Simulation summary

Within rev-vdW-DF2, adsorbed Pt cluster of size n = 3 on Si(111) whose top Si atoms each carry one H (lowest-energy configuration found, surface reaction allowed) (remark: the same calculation in r2SCAN+rVV10 missed its lab check; it reacts with the surface, and a lower structure may well be missing; the program warned about an electronic state) is found to have a binding energy per atom relative to free atoms (positive = bound) of 5.04 eV.